Calculated properties

Compound, Space group, System, Functional, Remark, Result
amorphous InGaZnO4 generated with a cooling rate of 3 K/ps, -, "O atom (bonded to 2 In and 2 Zn; 2.45 Å from the defect) at an O vacancy holding two H (charge +2; as one H on metal and a hydroxyl; the missing O was bonded to 2 In and 1 Zn; nearest metals In at 2.1 Å, Zn at 2.1 Å, In at 2.2 Å, Ga at 2.9 Å and Zn at 3.4 Å)", r2SCAN, such values missed their lab check; a learned potential made the glass, ¹⁷O quadrupolar coupling constant C_Q -4.10 MHz; quadrupole asymmetry parameter η 0.64
alpha-quartz SiO2, P3221, "C on Si's site, net spin 1 μB at charge -1 and 0 μB at charge -2", HSE06, it has rearranged away from the named sites; one charge is never the lowest (negative U); the same atoms are lower as another defect, (1-/2-) double acceptor level above the valence band 7.35 eV; (1-/2-) double acceptor level below the conduction band 0.47 eV